{"compound": "MgZrF₆", "space_group": "#148", "method": "DFT (PBEsol)", "heat of formation [eV/atom]": -3.69}
{"compound": "WNbS₂Se₂", "space_group": "#38", "method": "DFT-LDA", "theoretical band gap E_g [eV]": 0.00}
{"compound": "IrB", "space_group": "#194", "method": "HSE12s", "D(E) averaged from about 0.2 eV below to about 0.2 eV above E_F [states/eV per atom]": 0.116}
{"compound": "Cs₂SF₄Cl₂", "space_group": "#87", "method": "HSE06 hybrid DFT", "cell volume per atom [Å^3/atom]": 28.3}
{"compound": "ordered YRh₂Al₁.₅Ga₀.₅", "space_group": "#38", "method": "DFT-LDA", "remark": "doubtful: it includes the strain energy of another functional's geometry", "heat of formation [eV/atom]": -0.84}
{"compound": "ordered In₀.₂Al₀.₈P₀.₈As₀.₂", "space_group": "#160", "system": "-1% [11̄00] uniaxial strain", "method": "MACE-MPA-0 (machine-learned potential)", "cell volume per atom [Å^3/atom]": 22.2}
{"compound": "ordered InP₀.₅As₀.₅", "space_group": "#12", "method": "DFT (PBEsol)", "cell volume per atom [Å^3/atom]": 21.4}
{"compound": "Cr3Bi2", "space_group": "R-3m", "method": "HSE06 hybrid DFT", "cell volume per atom [Å^3/atom]": 18.1}